First-principles data

amorphous InGaZnO4 of low density (5.53 g/cm³), O atom (bonded to 2 In, 1 Ga and 1 Zn; to 2 In and 1 Ga without the defect; 3.43 Å from the defect) at an O vacancy holding one H (charge +1; as H on metal; the missing O was bonded to 3 Ga and 1 Zn; nearest metals Ga at 2.1 Å, Zn at 2.2 Å, Ga at 2.4 Å, Ga at 2.5 Å and Ga at 3.1 Å) / LAK on r2SCAN geometries (remark: such values missed their lab check; a learned potential made the glass; the structure isn't a minimum in HSE06) / C_Q (e²qQ/h) of ¹⁷O 3.09 MHz